Simulation summary

[rev-vdW-DF2] monoclinic BiAgSrSe3 (P2_1/m), (010)-oriented surface, film 6.3 angstroms in thickness: calculated band gap = 0.96 eV
[r²SCAN+rVV10] orthorhombic AlGeTe3 (Cmc2_1), atomically thin sheet, 1L: density of states within about 0.2 eV of the Fermi level = 0.395 states/eV per atom
[SG4] GaY6As2, thin (10-10)-oriented layer, roughly 14 angstroms thick, using the ordered phase's crystallographic axes: density of states within about 0.2 eV of the Fermi level = 1.272 states/eV per atom
[hybrid DFT (HSE06)] monoclinic Ga2Ba2O5 (C2/m): volume = 15.0 Å³/atom
[DFT (PBEsol)] rhombohedral Cu4Ag5 (R3), lithium on the silver site (Li_Ag) (site 1 of 3), 1-in-20 replacement: density of states within about 0.4 eV of the Fermi level = 0.286 states/eV per atom
[DFT (PBEsol)] orthorhombic ordered In0.25Ga0.75As0.25Sb0.75 (Pmm2): calculated gap between filled and empty levels = 0.000 eV
[hybrid DFT (HSE06)] rhombohedral V3HfC4 (R-3m): density of states within about 0.4 eV of the Fermi level = 0.351 states/eV per atom
[hybrid DFT (HSE06)] BaSn2F5I (Pmma), neutral F vacancy (site 2 of 3), 36-atom cell: calculated widest gap near the Fermi level = 1.524 eV, calculated gap between filled and empty levels = 1.082 eV, net spin moment of the cell = 1 μB, largest spin moment on one atom = 0.054 μB